DFT results

Task: estimate the RPBE on rescaled r²SCAN geometries result for a free-standing 0.44 nm thick (110) film of Au [Fm-3m] (3 atomic layers, 300 K, current along [1-10]) (remark: not checked against measurements).
Answer: ballistic conductance per width 5.56 G₀/nm, ballistic conductance per cross-sectional area 0.968 ×10¹⁵ S/m², ratio to the bulk's ballistic conductance per area 1.11 and ratio to the bulk's conductivity (at the same constant relaxation time) 1.06

Task: estimate the RPBE on rescaled r²SCAN geometries result for a free-standing 1.24 nm thick (111) film of NiSi2 [Fm-3m] (12 atomic layers, both faces Si-terminated and cut 0.78 Å above the next Ni layer, with 8 O atoms/nm² adsorbed in an ordered layer on the top face, 300 K, current along [10-1]) (remark: not checked against measurements).
Answer: ballistic conductance per width 7.27 G₀/nm, ballistic conductance per cross-sectional area 0.446 ×10¹⁵ S/m², ratio to the bulk's ballistic conductance per area 0.749, ratio to the bulk's conductivity (at the same constant relaxation time) 0.524 and ratio to the clean film's ballistic conductance (along the same crystal direction) 0.826

Q: What does r2SCAN meta-GGA give for a freestanding 2.37 nm thick membrane with (111) surface orientation, made of silver [Fm-3m] (10 atomic layers, 300 K, current along [10-1]) (remark: not checked against measurements)?
A: The ballistic conductance per width (Fermi level shifted by -0.2 eV) is 26.8 G₀/nm, the ballistic conductance per width (Fermi level shifted by -0.1 eV) is 27.2 G₀/nm, the ballistic conductance per width (Fermi level shifted by +0.1 eV) is 27.7 G₀/nm and the ballistic conductance per width (Fermi level shifted by +0.2 eV) is 28.1 G₀/nm.

Q: What does PBEsol on rescaled r²SCAN geometries give for a freestanding 0.5 nm thick membrane with (100) surface orientation, made of tantalum phosphide [I41md] (3 atomic layers, 300 K, current along [001]) (remark: not checked against measurements)?
A: The ballistic conductance per width is 1.78 G₀/nm, the ballistic conductance per cross-sectional area is 0.278 ×10¹⁵ S/m², the ratio to the bulk's ballistic conductance per area is 11.5, the ratio to the bulk's conductivity (at the same constant relaxation time) is 6.22 and the share of the ballistic conductance in the majority spin channel is 58 %.

Q: What does PBEsol on rescaled r²SCAN geometries give for a freestanding 1.06 nm thick membrane with (110) surface orientation, made of AlIr [Pm-3m] (5 atomic layers, with 7.9 H atoms/nm² adsorbed in an ordered layer on the top face, 300 K, current along [001]) (remark: not checked against measurements)?
A: The ballistic conductance per width is 8.61 G₀/nm, the ballistic conductance per cross-sectional area is 0.631 ×10¹⁵ S/m², the ratio to the bulk's ballistic conductance per area is 1.84, the ratio to the bulk's conductivity (at the same constant relaxation time) is 1.80 and the ratio to the clean film's ballistic conductance (along the same crystal direction) is 0.786.

Task: estimate the r2SCAN meta-GGA result for a free-standing 0.69 nm thick (100) film of NbAs [I41md] (4 atomic layers, 300 K, current along [001]) (remark: not checked against measurements; a slightly lower magnetic state may exist).
Answer: ballistic conductance per width 1.99 G₀/nm, ballistic conductance per cross-sectional area 0.222 ×10¹⁵ S/m², ratio to the bulk's ballistic conductance per area 10.7 and ratio to the bulk's conductivity (at the same constant relaxation time) 6.88

Task: estimate the RPBE on rescaled r²SCAN geometries result for a freestanding 1.14 nm thick membrane with (100) surface orientation, made of rhodium [Fm-3m] (6 atomic layers, 300 K, current along [011]) (remark: not checked against measurements).
Answer: ballistic conductance per width 26.9 G₀/nm, ballistic conductance per cross-sectional area 1.80 ×10¹⁵ S/m², ratio to the bulk's ballistic conductance per area 0.797 and ratio to the bulk's conductivity (at the same constant relaxation time) 0.618

Task: estimate the RPBE on rescaled r²SCAN geometries result for a freestanding 0.93 nm thick membrane with (100) surface orientation, made of AlMo3 [Pm-3n] (7 atomic layers, both faces Al/Mo-terminated, 300 K, current along the less conductive in-plane <100> axis) (remark: not checked against measurements).
Answer: ballistic conductance per width 7.63 G₀/nm, ballistic conductance per cross-sectional area 0.632 ×10¹⁵ S/m², ratio to the bulk's ballistic conductance per area 1.12 and ratio to the bulk's conductivity (at the same constant relaxation time) 0.868

Task: estimate the r2SCAN meta-GGA result for a freestanding 3.01 nm thick membrane with (111) surface orientation, made of ruthenium aluminide [Pm-3m] (35 atomic layers, both faces Al-terminated, 300 K, current along [1-21]) (remark: not checked against measurements).
Answer: ballistic conductance per width (Fermi level shifted by -0.2 eV) 38.2 G₀/nm, ballistic conductance per width (Fermi level shifted by -0.1 eV) 35.8 G₀/nm, ballistic conductance per width (Fermi level shifted by +0.1 eV) 31.4 G₀/nm and ballistic conductance per width (Fermi level shifted by +0.2 eV) 28.2 G₀/nm

Task: estimate the r2SCAN meta-GGA result for a free-standing 1.75 nm thick (100) film of CoSi [P213] (32 atomic layers, both faces Co/Si-terminated and cut 0.87 Å above the next Co/Si layer, 300 K, current along the less conductive in-plane <100> axis) (remark: not checked against measurements; magnetic here, unlike the bulk, perhaps spuriously; functionals differ widely on its moments).
Answer: ballistic conductance per width 3.25 G₀/nm, ballistic conductance per cross-sectional area 0.144 ×10¹⁵ S/m², ratio to the bulk's ballistic conductance per area 2.19, ratio to the bulk's conductivity (at the same constant relaxation time) 2.17 and share of the ballistic conductance in the majority spin channel 43 %

Task: estimate the RPBE on rescaled r²SCAN geometries result for a freestanding 1.12 nm thick membrane with (110) surface orientation, made of molybdenum [Im-3m] (5 atomic layers, with 7.1 F atoms/nm² adsorbed in an ordered layer on the top face, 300 K, current along [1-1-1]) (remark: not checked against measurements).
Answer: ballistic conductance per width 15.0 G₀/nm, ballistic conductance per cross-sectional area 1.04 ×10¹⁵ S/m², ratio to the bulk's ballistic conductance per area 0.851, ratio to the bulk's conductivity (at the same constant relaxation time) 0.588 and ratio to the clean film's ballistic conductance (along the same crystal direction) 0.765

Task: estimate the r2SCAN meta-GGA result for a freestanding 0.78 nm thick membrane with (001) surface orientation, made of molybdenum disilicide [I4/mmm] (6 atomic layers, both faces Si-terminated and cut 1.29 Å above the next Mo layer, with 9.7 N atoms/nm² adsorbed in an ordered layer on the top face, 300 K, current along [110]) (remark: not checked against measurements).
Answer: ballistic conductance per width (Fermi level shifted by -0.2 eV) 4.34 G₀/nm, ballistic conductance per width (Fermi level shifted by -0.1 eV) 4.94 G₀/nm, ballistic conductance per width (Fermi level shifted by +0.1 eV) 6.72 G₀/nm and ballistic conductance per width (Fermi level shifted by +0.2 eV) 6.45 G₀/nm

Q: What does PBEsol on rescaled r²SCAN geometries give for a freestanding 0.82 nm thick membrane with (111) surface orientation, made of cobalt disilicide [Fm-3m] (8 atomic layers, both faces Si-terminated and cut 1.53 Å above the next Si layer, 300 K, current along [1-21]) (remark: not checked against measurements)?
A: The ballistic conductance per width (Fermi level shifted by -0.2 eV) is 8.47 G₀/nm, the ballistic conductance per width (Fermi level shifted by -0.1 eV) is 7.65 G₀/nm, the ballistic conductance per width (Fermi level shifted by +0.1 eV) is 7.31 G₀/nm and the ballistic conductance per width (Fermi level shifted by +0.2 eV) is 7.56 G₀/nm.

Task: estimate the RPBE on rescaled r²SCAN geometries result for a freestanding 0.54 nm thick membrane with (010) surface orientation, made of titanium monosilicide [Pnma] (3 atomic layers, 300 K, current along [100]) (remark: not checked against measurements).
Answer: ballistic conductance per width 1.48 G₀/nm, ballistic conductance per cross-sectional area 0.209 ×10¹⁵ S/m², ratio to the bulk's ballistic conductance per area 0.858 and ratio to the bulk's conductivity (at the same constant relaxation time) 0.573

Q: What does RPBE on rescaled PBEsol geometries give for a freestanding 0.45 nm thick membrane with (111) surface orientation, made of platinum [Fm-3m] (2 atomic layers, 300 K, current along [1-21]) (remark: not checked against measurements)?
A: The ballistic conductance per width is 11.5 G₀/nm, the ballistic conductance per cross-sectional area is 1.93 ×10¹⁵ S/m², the ratio to the bulk's ballistic conductance per area is 0.946 and the ratio to the bulk's conductivity (at the same constant relaxation time) is 0.920.

Task: estimate the RPBE on rescaled r²SCAN geometries result for a free-standing 1.78 nm thick (101) film of WSi2 [I4/mmm] (18 atomic layers, both faces Si-terminated and cut 0.99 Å above the next W layer, 300 K, current along [010]) (remark: not checked against measurements).
Answer: ballistic conductance per width 8.90 G₀/nm, ballistic conductance per cross-sectional area 0.383 ×10¹⁵ S/m², ratio to the bulk's ballistic conductance per area 2.93 and ratio to the bulk's conductivity (at the same constant relaxation time) 1.61

Task: estimate the PBEsol + non-self-consistent spin-orbit coupling on rescaled r²SCAN geometries result for a free-standing 1.51 nm thick (0001) film of Os [P63/mmc] (7 atomic layers, 300 K, current along [11-20]) (remark: not checked against measurements).
Answer: ballistic conductance per width (Fermi level shifted by -0.2 eV) 24.5 G₀/nm, ballistic conductance per width (Fermi level shifted by -0.1 eV) 24.6 G₀/nm, ballistic conductance per width (Fermi level shifted by +0.1 eV) 26.8 G₀/nm and ballistic conductance per width (Fermi level shifted by +0.2 eV) 26.4 G₀/nm

Task: estimate the PBEsol on rescaled r²SCAN geometries result for a freestanding 1.09 nm thick membrane with (110) surface orientation, made of iridium [Fm-3m] (8 atomic layers, with 9.5 F atoms/nm² adsorbed in an ordered layer on the top face, 300 K, current along [001]) (remark: not checked against measurements; functionals differ widely on its moments).
Answer: ballistic conductance per width (Fermi level shifted by -0.2 eV) 11.7 G₀/nm, ballistic conductance per width (Fermi level shifted by -0.1 eV) 11.0 G₀/nm, ballistic conductance per width (Fermi level shifted by +0.1 eV) 11.8 G₀/nm and ballistic conductance per width (Fermi level shifted by +0.2 eV) 11.1 G₀/nm

Q: What does r2SCAN meta-GGA give for a freestanding 1.17 nm thick membrane with (110) surface orientation, made of tantalum [Im-3m] (5 atomic layers, 300 K, current along [1-1-1]) (remark: not checked against measurements)?
A: The ballistic conductance per width is 18.6 G₀/nm, the ballistic conductance per cross-sectional area is 1.23 ×10¹⁵ S/m², the ratio to the bulk's ballistic conductance per area is 0.721 and the ratio to the bulk's conductivity (at the same constant relaxation time) is 0.571.

Task: estimate the PBEsol + non-self-consistent spin-orbit coupling on rescaled r²SCAN geometries result for a freestanding 1.11 nm thick membrane with (100) surface orientation, made of iridium monosilicide [Pnma] (12 atomic layers, both faces Si-terminated and cut 1.00 Å above the next Ir layer, 300 K, current along [010]) (remark: not checked against measurements).
Answer: ballistic conductance per width (Fermi level shifted by -0.2 eV) 7.05 G₀/nm, ballistic conductance per width (Fermi level shifted by -0.1 eV) 7.98 G₀/nm, ballistic conductance per width (Fermi level shifted by +0.1 eV) 8.20 G₀/nm and ballistic conductance per width (Fermi level shifted by +0.2 eV) 7.59 G₀/nm

Task: estimate the RPBE on rescaled r²SCAN geometries result for a free-standing 1.15 nm thick (111) film of Al [Fm-3m] (5 atomic layers, with 7.3 Cl atoms/nm² adsorbed in an ordered layer on the top face, 300 K, current along [1-21]) (remark: not checked against measurements; the adsorbed atoms are so close that they probably repel and overlap).
Answer: ballistic conductance per width 14.2 G₀/nm, ballistic conductance per cross-sectional area 0.939 ×10¹⁵ S/m², ratio to the bulk's ballistic conductance per area 0.633, ratio to the bulk's conductivity (at the same constant relaxation time) 0.399 and ratio to the clean film's ballistic conductance (along the same crystal direction) 0.682

Task: estimate the RPBE on rescaled r²SCAN geometries result for a freestanding 3.1 nm thick membrane with (111) surface orientation, made of copper [Fm-3m] (15 atomic layers, with 9 N atoms/nm² adsorbed in an ordered layer on the top face, 300 K, current along [10-1]) (remark: not checked against measurements).
Answer: ballistic conductance per width 32.1 G₀/nm, ballistic conductance per cross-sectional area 0.781 ×10¹⁵ S/m², ratio to the bulk's ballistic conductance per area 0.698, ratio to the bulk's conductivity (at the same constant relaxation time) 0.527 and ratio to the clean film's ballistic conductance (along the same crystal direction) 0.705

Q: What does RPBE on rescaled r²SCAN geometries give for a freestanding 2.19 nm thick membrane with (100) surface orientation, made of AlPt [P213] (18 atomic layers, both faces Al/Pt-terminated and cut 0.92 Å above the next Al/Pt layer, 300 K, current along the more conductive in-plane <100> axis) (remark: not checked against measurements)?
A: The ballistic conductance per width is 5.89 G₀/nm, the ballistic conductance per cross-sectional area is 0.205 ×10¹⁵ S/m², the ratio to the bulk's ballistic conductance per area is 0.885 and the ratio to the bulk's conductivity (at the same constant relaxation time) is 0.931.

Q: What does PBEsol on rescaled r²SCAN geometries give for a freestanding 0.69 nm thick membrane with (111) surface orientation, made of titanium aluminide [P4/mmm] (indices of the four-atom cell, 3 atomic layers, 300 K, current along [1-10]) (remark: not checked against measurements; functionals differ widely on its moments; another spin state competes)?
A: The ballistic conductance per width is 6.96 G₀/nm, the ballistic conductance per cross-sectional area is 0.782 ×10¹⁵ S/m², the ratio to the bulk's ballistic conductance per area is 0.882, the ratio to the bulk's conductivity (at the same constant relaxation time) is 0.571 and the share of the ballistic conductance in the majority spin channel is 45 %.

Q: What does r2SCAN meta-GGA give for a freestanding 0.63 nm thick membrane with (110) surface orientation, made of rhodium aluminide [Pm-3m] (3 atomic layers, with 8 F atoms/nm² adsorbed in an ordered layer on the top face, 300 K, current along [1-10]) (remark: not checked against measurements)?
A: The ballistic conductance per width (Fermi level shifted by -0.2 eV) is 3.31 G₀/nm, the ballistic conductance per width (Fermi level shifted by -0.1 eV) is 3.00 G₀/nm, the ballistic conductance per width (Fermi level shifted by +0.1 eV) is 3.08 G₀/nm and the ballistic conductance per width (Fermi level shifted by +0.2 eV) is 2.89 G₀/nm.

Task: estimate the RPBE on rescaled r²SCAN geometries result for a freestanding 0.51 nm thick membrane with (10-10) surface orientation, made of tantalum nitride [P-6m2] (4 atomic layers, unlike faces with the top one Ta-terminated, 300 K, current along [1-210]) (remark: not checked against measurements; a lower magnetic state may have been missed).
Answer: ballistic conductance per width (Fermi level shifted by -0.2 eV) 6.41 G₀/nm, ballistic conductance per width (Fermi level shifted by -0.1 eV) 6.11 G₀/nm, ballistic conductance per width (Fermi level shifted by +0.1 eV) 5.18 G₀/nm and ballistic conductance per width (Fermi level shifted by +0.2 eV) 5.54 G₀/nm

Q: What does r2SCAN meta-GGA give for a free-standing 0.99 nm thick (110) film of CuAl2 [I4/mcm] (9 atomic layers, both faces Al-terminated and cut 1.35 Å above the next Al layer, 300 K, current along [1-1-1]) (remark: not checked against measurements)?
A: The ballistic conductance per width is 12.0 G₀/nm, the ballistic conductance per cross-sectional area is 0.936 ×10¹⁵ S/m², the ratio to the bulk's ballistic conductance per area is 0.980 and the ratio to the bulk's conductivity (at the same constant relaxation time) is 0.776.

Q: What does PBEsol on rescaled r²SCAN geometries give for a freestanding 1.11 nm thick membrane with (0001) surface orientation, made of molybdenum phosphide [P-6m2] (7 atomic layers, both faces Mo-terminated, with 5.5 N atoms/nm² adsorbed in an ordered layer on the top face, 300 K, current along [11-20]) (remark: not checked against measurements)?
A: The ballistic conductance per width (Fermi level shifted by -0.2 eV) is 7.55 G₀/nm, the ballistic conductance per width (Fermi level shifted by -0.1 eV) is 7.10 G₀/nm, the ballistic conductance per width (Fermi level shifted by +0.1 eV) is 6.27 G₀/nm and the ballistic conductance per width (Fermi level shifted by +0.2 eV) is 5.30 G₀/nm.

Q: What does r2SCAN meta-GGA give for a freestanding 0.44 nm thick membrane with (0001) surface orientation, made of niobium disilicide [P6222] (2 atomic layers, 300 K, current along [11-20]) (remark: not checked against measurements)?
A: The ballistic conductance per width is 3.66 G₀/nm, the ballistic conductance per cross-sectional area is 0.646 ×10¹⁵ S/m², the ratio to the bulk's ballistic conductance per area is 1.81 and the ratio to the bulk's conductivity (at the same constant relaxation time) is 2.28.

Q: What does PBEsol + non-self-consistent spin-orbit coupling on rescaled r²SCAN geometries give for a freestanding 0.43 nm thick membrane with (110) surface orientation, made of trimolybdenum silicide [Pm-3n] (5 atomic layers, both faces Si-terminated, 300 K, current along [001]) (remark: not checked against measurements)?
A: The ballistic conductance per width is 3.14 G₀/nm, the ballistic conductance per cross-sectional area is 0.567 ×10¹⁵ S/m², the ratio to the bulk's ballistic conductance per area is 0.704 and the ratio to the bulk's conductivity (at the same constant relaxation time) is 0.592.

Q: What does r2SCAN meta-GGA give for a freestanding 0.45 nm thick membrane with (112) surface orientation, made of tantalum arsenide [I41md] (4 atomic layers, unlike faces with the top one Ta-terminated, 300 K, current along [11-1]) (remark: not checked against measurements)?
A: The ballistic conductance per width (Fermi level shifted by -0.2 eV) is 2.65 G₀/nm, the ballistic conductance per width (Fermi level shifted by -0.1 eV) is 0.571 G₀/nm, the ballistic conductance per width (Fermi level shifted by +0.1 eV) is 0.572 G₀/nm and the ballistic conductance per width (Fermi level shifted by +0.2 eV) is 2.07 G₀/nm.

Task: estimate the r2SCAN meta-GGA result for a freestanding 4.02 nm thick membrane with (100) surface orientation, made of titanium nitride [Fm-3m] (19 atomic layers, 300 K, current along [011]) (remark: not checked against measurements).
Answer: ballistic conductance per width 62.9 G₀/nm, ballistic conductance per cross-sectional area 1.21 ×10¹⁵ S/m², ratio to the bulk's ballistic conductance per area 0.964 and ratio to the bulk's conductivity (at the same constant relaxation time) 0.920